Relaxed structures from a DFT study of the aqueous cleavage of the Si-C bond of Si(OH)3-CH2SiH3 (a cluster model of SiC or SiCO) by water; 6 further explicit waters

They can include metastable forms and fragments. Learned potentials proposed many of the starting structures.

The reactants' complex (1 C, 22 H, 10 O and 2 Si atoms, singlet), relaxed in B3LYP-D4 in a continuum of water:
35
pbc="F F F"
O -0.479 -0.644 -1.183
Si 0.102 0.889 -1.424
O 0.852 1.418 -0.053
O -1.199 1.819 -1.79
C 1.311 0.952 -2.818
Si 2.904 -0.022 -2.653
O 0.984 -2.295 0.378
O 2.551 -0.29 1.292
O -3.024 1.715 0.261
O -2.858 -0.999 0.104
O -0.798 2.059 1.919
O -1.254 -2.253 2.051
O -0.612 -0.102 3.608
H -1.917 -1.882 1.427
H 0.26 1.683 0.715
H -1.924 1.869 -1.119
H 0.794 0.592 -3.726
H 1.58 2.007 -3.001
H 3.695 0.064 -3.909
H 3.742 0.506 -1.546
H 2.63 -1.457 -2.38
H 0.085 -1.29 -0.68
H 1.466 -3.043 -0.006
H 1.669 -1.667 0.728
H 3.437 -0.235 0.903
H -3.902 2.126 0.272
H -3.171 0.737 0.252
H -3.496 -1.519 -0.407
H -2.056 -0.914 -0.471
H -1.668 1.992 1.469
H -0.761 1.29 2.542
H 2.02 0.391 0.812
H -0.454 -2.378 1.494
H -0.824 -0.905 3.065
H 0.313 -0.215 3.873

The products' complex (1 C, 22 H, 10 O and 2 Si atoms, singlet), relaxed in B3LYP-D4 in a continuum of water:
35
pbc="F F F"
O 1.895 -1.665 -0.541
Si 0.446 -1.275 0.083
O 0.541 -1.401 1.701
O -0.009 0.264 -0.293
C 1.034 2.249 2.439
Si 2.409 2.207 1.174
O -0.648 -2.328 -0.562
O -0.853 -1.95 -3.324
O 0.136 0.559 -2.997
O -3.201 -1.78 0.129
O -2.443 0.774 0.895
O -1.565 -0.542 3.153
O 2.788 0.005 -2.459
H 1.382 1.839 3.401
H -2.005 -0.002 2.456
H -0.024 0.493 -1.257
H 0.698 3.285 2.608
H 0.174 1.654 2.099
H 1.967 2.743 -0.14
H 2.93 0.833 0.967
H 3.551 3.049 1.63
H -0.779 -2.199 -2.373
H -1.598 -2.198 -0.293
H 1.911 0.335 -2.763
H -0.252 -2.552 -3.789
H -0.261 -0.309 -3.271
H -0.295 1.244 -3.529
H -3.492 -2.258 0.921
H -3.105 -0.843 0.416
H -2.836 1.652 0.78
H -1.581 0.782 0.416
H -2.196 -1.248 3.361
H -0.236 -1.133 2.261
H 2.287 -1.062 -1.229
H 3.228 0.777 -2.072

An intermediate (1 C, 22 H, 10 O and 2 Si atoms, singlet), relaxed in B3LYP-D4 in a continuum of water:
35
pbc="F F F"
O 2.17 1.796 0.049
Si 1.171 0.891 0.917
O 2.01 0.045 1.988
O -0.326 1.274 1.121
C 1.273 -3.054 0.252
Si 1.491 -1.633 -0.911
O -0.305 1.248 -3.195
O -1.957 0.538 -1.016
O -1.699 -0.802 2.344
O 0.905 3.274 -1.686
O -2.27 -2.016 -0.122
O -1.02 3.777 0.244
O 0.618 -1.571 3.504
H 1.742 2.399 -0.649
H -0.287 -1.415 3.118
H -1.409 0.845 -0.258
H 1.63 -3.977 -0.235
H 0.212 -3.182 0.514
H 0.849 -0.391 -0.271
H 2.893 -1.237 -1.155
H 0.725 -1.722 -2.173
H -0.77 1.521 -4.003
H 0.298 0.543 -3.481
H -1.413 0.735 -1.808
H 1.855 -2.894 1.172
H -3.197 -2.269 -0.248
H -1.29 0.008 1.954
H 0.166 3.576 -1.105
H 0.494 2.611 -2.286
H -1.946 -1.334 1.553
H -0.845 2.878 0.621
H -2.185 -1.13 -0.561
H -1.935 3.743 -0.073
H 1.516 -0.588 2.606
H 0.836 -2.49 3.28

An intermediate (1 C, 22 H, 10 O and 2 Si atoms, singlet), relaxed in B3LYP-D4 in a continuum of water:
35
pbc="F F F"
O -0.04 -1.444 -0.406
Si 0.249 -0.051 -1.031
O -0.366 0.319 -2.475
O 0.473 1.244 -0.098
C 2.462 -0.274 -1.724
Si 4.294 -0.43 -2.216
O -2.261 2.129 -2.228
O 2.599 0.467 1.957
O -3.257 1.122 0.13
O -2.517 -1.48 0.658
O -1.146 1.64 1.877
O 0.989 -1.796 2.096
O -1.462 -0.828 3.108
H 0.649 -1.733 1.167
H -1.053 1.057 -2.481
H -0.117 1.376 0.725
H 1.954 -1.053 -2.313
H 2.203 0.757 -2.012
H 4.418 -0.205 -3.674
H 5.07 0.588 -1.472
H 4.763 -1.789 -1.864
H -2.925 2.079 -2.933
H -2.715 1.788 -1.417
H 2.062 -0.355 2.064
H 2.485 -0.459 -0.639
H -4.185 1.291 0.354
H -3.121 0.151 0.258
H -3.031 -2.261 0.405
H -1.626 -1.575 0.221
H -1.978 1.619 1.35
H -1.207 0.831 2.437
H 2.098 0.975 1.298
H 0.213 -1.527 2.631
H -1.988 -1.171 2.346
H -1.99 -1 3.902

An intermediate (1 C, 22 H, 10 O and 2 Si atoms, singlet), relaxed in B3LYP-D4 in a continuum of water:
35
pbc="F F F"
O -0.479 -2.168 2.3
Si -0.552 -0.931 1.091
O 0.825 -1.433 0.236
O -0.533 0.645 -0.147
C -2.229 -1.331 0.366
Si -3.646 -0.424 1.182
O 0.274 2.92 2.488
O -0.891 0.152 -2.743
O 2.982 0.309 -0.193
O -0.349 0.276 2.248
O 1.009 -1.765 -2.546
O 1.391 2.578 0.057
O 3.334 -0.263 -2.837
H -0.759 -3.048 2.011
H 1.218 -2.229 0.627
H -0.682 0.477 -1.122
H -2.271 -1.107 -0.712
H -2.424 -2.41 0.485
H -3.683 -0.692 2.645
H -4.953 -0.854 0.615
H -3.536 1.046 0.992
H -0.027 1.98 2.415
H -0.539 3.448 2.487
H -0.195 -0.555 -2.817
H -0.576 0.881 -3.299
H 2.251 -0.324 -0.016
H 2.547 1.185 -0.11
H 0.196 1.316 -0.088
H -0.279 -0.092 3.141
H 1.858 -1.305 -2.743
H 0.938 -1.717 -1.567
H 1.045 2.896 0.931
H 1.277 3.309 -0.569
H 3.293 -0.012 -1.877
H 4.16 -0.759 -2.934
